Calculated properties

crystal  space group  theory  largest atomic moment [μB]  magnetisation [T]  lead of parallel spins over the best other order [meV per magnetic atom]
Sr$_{6}$LaCuAl$_{4}$Os$_{4}$O$_{24}$  P1, No. 1  r²SCAN+U  1.27  0.00  -80.1
Mg6TcO8  Fm-3m  r2SCAN  1.71  0.00  -10